Simulation summary

1. ordered Sr$_{0.75}$Ca$_{0.25}$S (P4/mmm): MACE-MPA-0 (machine-learned potential) (remark: without LO-TO splitting) top zone-centre optical mode 265 cm^-1
2. Sc$_3$RhGa$_3$Si$_2$(10$\bar{1}$0) surface (P$\bar{6}$2m), 17.0 Å film: PET-OMat-S (machine-learned potential) surface energy per unit area 1.25 J/m^2
3. Ta$_2$Nb$_2$Ru (I4/mmm), scandium-on-tantalum substitution, 1 in 10: PBEsol ΔE$_{sub}$ 0.05 eV
4. Pd$_8$CuSi$_2$ (Immm): r2SCAN volume 14.4 Å³/atom
5. HfZrN$_2$O (I4mm), neutral zirconium monovacancy, 25-atom cell: r2SCAN average displacement of first-nearest-neighbor atoms away from the defect site 0.094 Å, largest displacement of a host atom 0.115 Å
6. SrCaHgP$_2$(110) surface (Cmc2$_1$), 12.3 Å film: PBEsol electron affinity (EA) 2.33 eV
7. Sr$_2$Zn$_3$ (Cmce): r2SCAN-L (remark: doubtful: it includes the strain energy of another functional's geometry) enthalpy of formation -0.21 eV/atom
8. K$_2$TlInO$_4$ (P2/m), neutral indium antisite on the thallium site, 32-atom cell: r2SCAN+D3(BJ)-ATM calculated max. energy gap near E$_F$ 1.906 eV, calculated E$_{gap}$ (HOMO-LUMO) 1.906 eV
9. SnCoGe (F-43m), (110) surface, 18.7 Å film: r2SCAN+rVV10 vacuum work function 4.67 eV
10. Nb$_6$InS$_8$ (P3), selenium-on-sulfur substitution (site 4 of 4), 6.25% Se: HSE06 electronic density of states near the Fermi level (within about 0.4 eV) 0.173 states/eV per atom
11. Mo2Re2S5Te3 (Pm): LDA electronic density of states near the Fermi level (within about 0.4 eV) 0.419 states/eV per atom
12. Ti$_2$TaNbO$_8$(001) surface (Immm), 10.1 Å film: r2SCAN average nearest-neighbor distance 1.943 Å, film thickness (nucleus to nucleus) 9.292 Å, closest atom–atom distance 1.844 Å
13. AuAg$_2$SiSe$_4$ (I$\bar{4}$2m), aluminum-on-silicon substitution, 1 in 4: BLYP (remark: doubtful: it includes the strain energy of another functional's geometry) ΔE$_{sub}$ -1.29 eV
14. Ta3GaN (Cmcm): PET-OMat-S (machine-learned potential) enthalpy of formation -0.64 eV/atom
15. cesium zinc phosphide CsZn4P3 (P4/mmm), Ba dopant on a Cs site, 1 in 4: r2SCAN unit cell dimension a 4.105 Å, lattice parameter c 9.889 Å, average bond length at the dopant site (20 nearest neighbors) 3.878 Å, change in average atomic volume -2.841 %
16. Cd3ZnS4 (P-4m2), Hg substituting for Cd (site 2 of 2), 1 in 12: PBEsol ΔE$_{sub}$ 0.91 eV
17. VPt$_3$S$_2$Se$_6$, 2D form: r2SCAN electron affinity (EA) 5.09 eV
18. Ba$_2$MgF$_6$(10$\bar{1}$0) surface (P$\bar{3}$m1), 19.9 Å film: HSE12+SOC (remark: doubtful: it includes the strain energy of another functional's geometry) surface energy per unit area 0.61 J/m^2
19. La$_2$Ag$_2$Sn$_3$ (P2$_1$/m): HSE06 electronic density of states near the Fermi level (within about 0.4 eV) 0.243 states/eV per atom
20. Ni$_3$Sb (Pm$\bar{3}$m): LDA electronic density of states near the Fermi level (within about 0.2 eV) 0.909 states/eV per atom, average v$_F$ 2.686 10⁵ m/s
21. Ga$_2$Al$_3$As$_2$Sb$_3$ (R3m): PBEsol elastic tensor component C$_{44}$ 28.61 GPa, polycrystalline Poisson's ratio ν (Hill average) 0.271, empirically predicted hardness H$_V$ 4.730 GPa, speed of sound (longitudinal, polycrystalline) 4.650 km s⁻¹, transverse sound velocity v$_t$ of the polycrystalline aggregate 2.605 km s⁻¹, Debye temperature from elastic constants 289.7 K
22. ordered Hf$_{0.75}$Ti$_{0.25}$Te$_2$ (R$\bar{3}$m), 2D form, 1 layer: rev-vdW-DF2 vacuum work function 5.01 eV
23. TaSn$_2$Pt$_2$Se$_{10}$ (P$\bar{3}$m1), neutral tantalum antisite on the platinum site, 45-atom cell, from the pure elements: r2SCAN (remark: doubtful: it includes the strain energy of another functional's geometry) defect formation energy -0.36 eV
24. PrSn$_2$ (Cmmm): HSE06 calculated band gap 0.00 eV
25. MgTa3B8 (P6/mmm), Ag substituting for Mg, 1 in 4: rev-vdW-DF2 electronic density of states near the Fermi level (within about 0.4 eV) 0.256 states/eV per atom
26. GaSb, (100) slab, about 14 Å thick, with As for the outermost Sb: vdW-DF-C09 (remark: doubtful) vacuum work function 4.43 eV
27. AgCuZnSnSe4 (I-4), Ge substituting for Sn, 1 in 4: r2SCAN unit cell dimension a 5.810 Å, lattice parameter c 11.53 Å, average bond length at the dopant site (4 nearest neighbors) 2.425 Å, change in average atomic volume -1.373 %
28. ZrNbTe$_4$ (C2/m): r2SCAN+D3(BJ) volume 28.5 Å³/atom
29. HfTaSe$_2$Te$_2$ (Cm), 2D form, 1 layer: GAM electronic density of states near the Fermi level (within about 0.2 eV) 0.481 states/eV per atom
30. La$_8$GeSe$_7$ (I4/mmm): HISS electronic density of states near the Fermi level (within about 0.4 eV) 0.424 states/eV per atom
31. L21 TiPd$_2$In(110) surface, 9.0 Å film: r2SCAN average nearest-neighbor distance 2.662 Å, film thickness (nucleus to nucleus) 7.099 Å, closest atom–atom distance 2.625 Å
32. CoMoP$_2$(11$\bar{2}$0) surface (P6$_3$/mmc), 8.2 Å film: PBEsol+DMFT max. long-lived d moment (PM state) 0.384 μB, largest instantaneous d-shell magnetic moment 1.838 μB, quasiparticle mass enhancement factor m*/m$_b$ 1.258